First-principles data

Zr6NiSi5 [Amm2], intermediate pair
functional: r²SCAN
shortest Ni–Ni distance: 3.727 angstrom

W4NiIr5Co6 [Cmc2_1], widely separated impurity pair
functional: r²SCAN
shortest Ni–Ni distance: 5.292 angstrom

Zn4NiP7 [P1], close pair
functional: r²SCAN
shortest Ni–Ni distance: 2.863 angstrom

Mg10NiRh7Bi2 [Imm2], intermediate pair
functional: r²SCAN
shortest Ni–Ni distance: 4.323 angstrom